First-principles data

In<sub>2</sub>O<sub>3</sub> (cubic, Ia-3) with a substitutional Br content of 9.5×10²⁰/cm³ (2.08% of O lattice sites) (periodic array of neutral dopants, at the undoped r2SCAN lattice, no spin-orbit coupling) was studied in r2SCAN (remark: not checked against measurements), where its shift of the valence band edge on doping (aligned at the host's cores) equals -0.030 eV, its spectral weight kept by the valence band edge equals 96 %, its share of the valence band edge on Br equals 1.4 %, its shift of the conduction band edge on doping (aligned at the host's cores) equals -0.014 eV, its spectral weight kept by the conduction band edge equals 98 % and its share of the conduction band edge on Br equals 0.9 %. An O atom (bonded to 4 In; 3.51 Å from the defect) at an O vacancy (charge +2; the missing O was bonded to 4 In; nearest metals In at 2.5 Å, In at 2.6 Å, In at 2.7 Å, In at 2.8 Å and Ga at 2.9 Å) in a-InGaO (In:Ga = 3:1) was studied in r2SCAN (remark: such values missed their lab check; a learned potential made the glass; the sign means little, as η is near 1), where its quadrupole coupling C_Q of ¹⁷O equals 3.32 MHz and its field-gradient asymmetry η equals 0.99. a shorted capacitor of wurtzite AlN (0001) between Pt(111) electrodes (8 cation planes thick, fcc Pt strained to fit the film, abrupt single-domain model, with 1/3 H added for each outermost cation at its top interface, polarized toward the top interface) was studied in PBEsol on r2SCAN+rVV10 geometries (remark: not checked against measurements; an electrode reconstructed; an electrode reconstructed in the reference capacitor), where its shift of the top interface's electron barrier from the stoichiometric interface's equals -0.09 eV. Within HSE06 on r2SCAN geometries, an O atom (bonded to 2 In and 2 Zn; 2.77 Å from the defect) at an O vacancy holding two H (charge 0; as two H on metals; the missing O was bonded to 1 In and 3 Zn; nearest metals Zn at 1.9 Å, Zn at 2.0 Å, In at 2.1 Å, Zn at 2.7 Å and Zn at 2.9 Å) in a-InZnO (In:Zn = 1:2) (remark: such values missed their lab check; a learned potential made the glass; the sign means little, as η is near 1) is found to have a quadrupole coupling C_Q of ¹⁷O of 2.88 MHz. Within RPBE on r2SCAN+rVV10 geometries, the TiN/o-Hf<sub>0.5</sub>Zr<sub>0.5</sub>O<sub>2</sub>/TiN stack in short circuit ((001)-oriented Pca2_1 film, Ti-terminated (111) electrodes) (8 cation planes thick, ordered alloy, rock-salt TiN strained to fit the film, abrupt single-domain model, polarization counted from cubic fluorite, with La in place of all the outermost cations and 1/2 O removed for each outermost cation at its top interface, polarized away from the top interface) (remark: the same calculation in HSE06 missed its lab check; the film became distorted at an interface) is found to have an electron barrier (interface that the polarization points away from) of 1.65 eV, an electron barrier (interface that the polarization points toward) of 0.27 eV, a hole barrier (interface that the polarization points away from) of 2.49 eV and a hole barrier (interface that the polarization points toward) of 3.86 eV. gaseous RuOCl3 (name: trichlorooxoruthenium) was studied in binary-encounter-Bethe (BEB) theory on G0W0 levels//ωB97X-D3(BJ) (remark: not checked against measurements), where its electron-impact ionization rate coefficient (Maxwellian electrons, kT = 2 eV) equals 2.9e-16 m³/s, its electron-impact ionization rate coefficient (Maxwellian electrons, kT = 3 eV) equals 2.8e-15 m³/s, its electron-impact ionization rate coefficient (Maxwellian electrons, kT = 5 eV) equals 2e-14 m³/s and its electron-impact ionization rate coefficient (Maxwellian electrons, kT = 10 eV) equals 1.1e-13 m³/s. One impact of a neutral 50 eV Ne atom on bare (-111)-oriented monoclinic HfO<sub>2</sub> surface (incident along the normal, on a line that passes 0.80 Å from O 1.2 Å below the top and 1.59 Å from Hf 1.2 Å below the top, slab at 0 K) was studied in r2SCAN molecular dynamics (remark: one trajectory, not a mean), where its greatest depth of the Ne (below the host's highest atom, negative above it) equals 3.45 Å, its closest approach of the projectile to any Hf atom equals 1.58 Å, its closest approach of the projectile to any O atom equals 1.27 Å, its greatest recoil energy of any of the slab's O atoms equals 18.07 eV and its greatest recoil energy of any of the slab's Hf atoms equals 1.54 eV. The scandium-vacancy pair (Sc<sub>Al</sub>–v<sub>N</sub>) in w-AlN (charge 0, spin 1/2, about Cs symmetry, nucleus: N with 4 Al at 1.89 to 1.92 Å, 3.58 Å from the atom with the most spin, mean of 2 alike) was studied in HSE06, where its net p spin on the atom (in its PAW sphere) equals 0.007 electrons. A free-standing 0.48 nm diameter [10-10] nanowire of trigonal Cu<sub>2</sub>Al<sub>3</sub> (No. 164) (9 atoms per repeat, as Al5Cu4, 300 K, current along the wire) was studied in r2SCAN (remark: not checked against measurements; partly reconstructed from the ideal cut), where its ballistic conductance equals 2.00 G₀, its ballistic conductance per cross-sectional area equals 0.842 ×10¹⁵ S/m², its ratio to the bulk's ballistic conductance per area equals 1.51 and its ratio to the bulk's conductivity (at the same constant relaxation time) equals 1.16. the vapor-phase ligand metathesis of Co(CH<sub>2</sub>CHCH<sub>2</sub>)(CO)<sub>3</sub> with TiCl<sub>4</sub> giving CoCl(CO)<sub>3</sub> and Ti(CH<sub>2</sub>CHCH<sub>2</sub>)Cl<sub>3</sub> was studied in ωB97X-D3(BJ), where its Co-C distance (reacting bond in the first reactant) equals 1.99 Å, its Co-C Mayer bond order (reacting bond in the first reactant) equals 1.93, its Hirshfeld charge on the Co in the first reactant equals -0.02 e, its Ti-Cl distance (reacting bond in the second reactant) equals 2.16 Å, its Ti-Cl Mayer bond order (reacting bond in the second reactant) equals 1.20 and its Hirshfeld charge on the Ti in the second reactant equals 0.42 e. a single platinum adatom at an A-type step, with its square microfacet, on Rh(111) was studied in transition-state theory on RPBE with PBEsol's prefactor (remark: the same calculation in r2SCAN+rVV10 missed its lab check on barriers; only a scale, as the barrier is under 3 kT), where its rate per path of hopping on the terrace (400 °C) equals 7.9e+10 s⁻¹. missing O atom with H added, near the boundary of amorphous HfO<sub>2</sub> on amorphous Al<sub>2</sub>O<sub>3</sub> (1.9 Å into the amorphous Al2O3 from interface 1) was studied in r2SCAN (remark: one site in one model; not checked against measurements), where its binding energy (positive if bound) relative to interstitial H 4.6 Å into the amorphous Al2O3 (Fermi level at the CBM of amorphous HfO2) equals -0.50 eV. Within r2SCAN+rVV10 with HSE06 band edges, argon in an interstitial position in t-Te (in the growth that favours it most, with chemical potentials relative to the elements of 0 eV for Ar) (remark: an unsure finite-size correction; a lower state may be missing; not converged with the cell's size; not checked against measurements) is found to have a formation energy with Fermi level at valence band top (charge 0) of 2.45 eV, a formation energy with Fermi level at valence band top (charge -2) of 4.09 eV and a formation energy with Fermi level in mid gap of 2.45 eV. Within harmonic transition-state theory on optB88-vdW//rev-vdW-DF2, the reaction Si2H6* → 2 SiH3* on Si-terminated NiSi2(111) precovered with 5.2 CH2CHCH2 per nm² (1.15 nm² cell) (remark: the same calculation in rev-vdW-DF2 missed its lab check on clean surfaces' barriers; the surface itself rearranges; the layer has a lower arrangement that the search missed; counts from the reactant's rearranged layer; the search may have missed a lower arrangement of the layer; no saddle, and the path may rise further) is found to have a log10 of the backward rate constant in s⁻¹ (300 °C, per site at unit coverages) of -6.2. Within BEEF-vdW on rev-vdW-DF2 geometries, an ordered monolayer of the alkene C20H40 (C-H* + R-CH=CH2 → C-CH2CH2R*, R = octadecyl) on H-covered diamond(111) with one H per top C site (3.65 molecules per nm², 1 per cell) (remark: not checked against measurements) is found to have a reaction energy per molecule (from the uncoated surface and the gas, negative if favourable) of -1.17 eV. Within r2SCAN+rVV10, the ligand transfer Cl* + Hacnac → acnac* + HCl (acnac = 4-iminopent-2-en-2-olate), which hands acnac to a top Mg atom (originally bonded to 5 Cl) on (10-14) MgCl<sub>2</sub> surface (1.56 nm² cell) is found to have a O-Mg distance at the transition state (a bond that the reaction forms) of 1.94 Å, a H-Cl distance at the transition state (a bond that the reaction forms) of 1.30 Å, a H-N distance at the transition state (a bond that the reaction breaks) of 2.10 Å, a Cl-Mg distance at the transition state (a bond that the reaction breaks, shorter of two) of 2.74 Å, a Cl-Mg distance at the transition state (a bond that the reaction breaks, longer of two) of 3.15 Å and a lower bound on the transition state's imaginary frequency of 308 cm-1.